DFT results

Formula; Space group; Functional; Remark; Result
Fe2Rh9Pd intermetallic; P4/mmm; DFT (r2SCAN); -; "nearest-neighbour Fe–Rh distance 2.65 Å; distance between nearest rhodium atoms 2.66 Å; nearest-neighbour Rh–Pd distance 2.68 Å"
ordered Hf0.5Zr1.5Ni; Fmm2; DFT (r2SCAN); metallic, and in good metals electrons carry most of the heat; "bulk-to-shear modulus ratio 5.08; vl 4.31 km/s; sound velocity vT (shear mode) 1.70 km/s; Debye velocity 1.93 km/s; Debye temperature TD 218 K; κL,min 0.62 W/(m K)"
mercury cadmium selenide (HgCd2Se3); Cc; r2SCAN+rVV10; -; "modulus of rigidity 13.8 GPa; Young's modulus 38.1 GPa; Poisson's ratio 0.38; density 6.41 g/cm³; bulk modulus B 53.8 GPa; universal elastic anisotropy index 1.4"
iron nickel arsenide (FeNi14As); P4/mmm; DFT (r2SCAN); -; "distance between nearest nickel atoms 2.46 Å; nearest-neighbour Fe–Ni distance 2.48 Å; nearest-neighbour Ni–As distance 2.49 Å"
manganese tin fluoride (MnSnF4); C2/c; r2SCAN+U; -; VB1–VB2 splitting in the spin channel of the VBM 0.20 eV
cesium potassium promethium chloride (Cs2KPmCl6); P21/c; r2SCAN+rVV10; -; "cesium 5p occupation number per atom 6.0; centroid of the occupied Cs 5p PDOS (E_VBM = 0) -5.63 eV; potassium 3p occupation number per atom 6.0; centroid of the occupied K 3p PDOS (E_VBM = 0) -10.63 eV; promethium 5d occupation number per atom 1.6; chlorine 3p occupation number per atom 5.6"
C6H4N2O2S; P21/c; r2SCAN+rVV10 shifted to the HSE06 gap; -; "direct absorption edge (α = 1 μm⁻¹) 3.58 eV; calculated onset energy in excess of the band gap Eg 0.00 eV; direct absorption edge (α = 10 μm⁻¹) 3.62 eV; direct contribution to the absorption coefficient at 589 nm 0.00 per μm; ideal PCE at 0.5 μm absorber thickness (direct transitions only) 1.0 %"
HfTi2Ir2In3 intermetallic; Amm2; DFT (r2SCAN); -; "elastic tensor component C44 62.9 GPa; elastic tensor component C55 76.6 GPa; elastic tensor component C66 79.9 GPa"